{"formula": "Fr2CuAgTiS4", "sg": "C222", "xc": "r²SCAN+D3(BJ)-ATM", "wavenumber of the lowest-lying optical phonon at the Brillouin zone centre (negative if imaginary) [1/cm]": 24.36, "orientationally averaged electronic relative permittivity εr,∞": 4.969, "long-wavelength refractive index n∞ averaged over polarisation directions": 2.229}
{"formula": "AgBS2", "sg": "C2/c", "case": "under biaxial strain of -1% in the (001) plane", "xc": "r²SCAN+D3(BJ)", "remark": "doubtful: it relaxed to a cell whose proportions differ from the given one's by over 8%", "wavenumber of the lowest-lying optical phonon at the Brillouin zone centre (negative if imaginary) [1/cm]": 12.72}
{"formula": "CsZnTlF4", "sg": "I4mm", "xc": "r2SCAN", "wavenumber of the lowest-lying optical phonon at the Brillouin zone centre (negative if imaginary) [1/cm]": 36.45, "orientationally averaged electronic relative permittivity εr,∞": 2.775, "long-wavelength refractive index n∞ averaged over polarisation directions": 1.666, "birefringence n∥ − n⊥ relative to the optic axis": -0.039}
{"formula": "B5PAs2Sb2", "sg": "Imm2", "xc": "PET-OMat-S (machine-learned potential)", "wavenumber of the lowest-lying optical phonon at the Brillouin zone centre (negative if imaginary) [1/cm]": 96.49}